Simulation summary

Within r²SCAN, GaPrBa2S5(121) surface (Ima2) is found to have a surface formation energy of 0.63 J/m^2.
Within r²SCAN+rVV10, a (041) slab of potassium lutetium zinc telluride (KLuZnTe<sub>3</sub>) (Cmcm) is found to have a surface formation energy of 0.40 J/m^2.
The (20-1) surface of RuGe2 (C2/m) was studied in RPBE, where its surface formation energy equals 0.79 J/m^2.
A (01-12) slab of silver palladium tantalum oxide (Ag<sub>16</sub>PdTa<sub>15</sub>O<sub>48</sub>) (R-3) was studied in r²SCAN (remark: perhaps lowered by a distortion), where its surface formation energy equals 1.08 J/m^2.
Within r²SCAN+U, a (10-11) slab of CrP<sub>3</sub>O<sub>9</sub> (P-6c2) (remark: may be polar) is found to have a surface formation energy of 1.05 J/m^2.
A (100) slab of ruthenium gold silicide (Ru<sub>16</sub>AuSi<sub>15</sub>) (Fm-3m) was studied in r²SCAN, where its surface formation energy equals 1.87 J/m^2.
Within r²SCAN, a (10-14) slab of MgSb<sub>4</sub>Te<sub>7</sub> (P-3m1) is found to have a surface formation energy of 0.27 J/m^2.
A (102) slab of tantalum niobium oxide (TaNb<sub>2</sub>O<sub>6</sub>) (P4<sub>2</sub>/mnm) was studied in r²SCAN, where its surface formation energy equals 1.19 J/m^2.
Within r²SCAN+U, the (201) surface of Nd8Cr7IrO24 (P-1) is found to have a surface formation energy of 1.61 J/m^2.
Within r²SCAN, a (111) slab of Nb-Sn compound NbSn (Pnma) is found to have a surface formation energy of 1.01 J/m^2.
Within r²SCAN, the TbNi2Al (10-13) surface (P6_3/mmc) (non-spin-polarized) is found to have a surface formation energy of 1.54 J/m^2.
A (20-23) slab of Pa-Pt-Al compound PaPt<sub>2</sub>Al (P6<sub>3</sub>/mmc) was studied in r²SCAN, where its surface formation energy equals 1.78 J/m^2.
Within r²SCAN, the (10-11) surface of RuIr2Si2 (P-6m2) (remark: perhaps lowered by a distortion) is found to have a surface formation energy of 1.12 J/m^2.
A (510) slab of Ni-Pt compound Ni<sub>3</sub>Pt<sub>7</sub> (C2/m) was studied in r²SCAN, where its surface formation energy equals 1.69 J/m^2.
Within r²SCAN+rVV10, a (210) slab of potassium lead telluride (K<sub>2</sub>Pb<sub>2</sub>Te<sub>3</sub>) (Pnma) is found to have a surface formation energy of 0.30 J/m^2.
A (101) slab of La<sub>5</sub>B<sub>4</sub>N<sub>9</sub> (Pbcm) was studied in r²SCAN, where its surface formation energy equals 1.26 J/m^2.
Within r²SCAN, a (0001) slab of holmium scandium oxide (Ho<sub>3</sub>ScO<sub>6</sub>) (R-3) is found to have a surface formation energy of 1.48 J/m^2.
The (310) surface of La2ZrO5 (C2/c) was studied in r²SCAN, where its surface formation energy equals 0.75 J/m^2.
A (102) slab of stannite Cu2HgSnTe4 was studied in r²SCAN+rVV10, where its surface formation energy equals 0.47 J/m^2.
A (310) slab of Zr<sub>4</sub>CN (I4<sub>1</sub>md) was studied in r²SCAN, where its surface formation energy equals 1.99 J/m^2.
Within r²SCAN, a (110) slab of titanium tin oxide (TiSn<sub>2</sub>O<sub>6</sub>) (P-42<sub>1</sub>m) is found to have a surface formation energy of 1.01 J/m^2.
Within r²SCAN+rVV10, the (111) surface of Pr2ZnBi4 (P-4m2) is found to have a surface formation energy of 0.83 J/m^2.
A (010) slab of strontium iron iridium oxide (Sr<sub>2</sub>FeIrO<sub>6</sub>) (P-1) was studied in r²SCAN, where its surface formation energy equals 1.32 J/m^2.
The (100) surface of HfTiSe4 (P2/m) was studied in optB86b-vdW, where its surface formation energy equals 0.20 J/m^2.